With r2SCAN, we obtain for H interstitial at the perfect screw (0°) dislocation in indium(III) phosphide in F$\bar{4}$3m (Burgers vector 1/2⟨110⟩, line along ⟨110⟩, core structure: glide set, reconstructed with a double period, one defect per 16.7 Å of line) a nearest-neighbour distance of H in the bulk, charge state +1 of 1.42 angstrom and a Löwdin charge of H in the bulk, charge state +1 of -0.02 e.
With r2SCAN, we obtain for H interstitial at the 90° Shockley partial dislocation in carbon in Fd$\bar{3}$m (Burgers vector 1/6⟨112⟩, line along ⟨110⟩, glide plane (111), core structure: glide set, with the double-period reconstruction, one defect per 10.1 Å of line) a nearest-neighbour distance of H in the bulk, charge state 0 of 1.13 angstrom, a Löwdin charge of H in the bulk, charge state 0 of 0.22 e, a Hirshfeld moment on the H atom in the bulk crystal (q = 0) of 0.04 μB and a V$_{rel}$ in bulk (charge state 0) of 5.0 Å^3.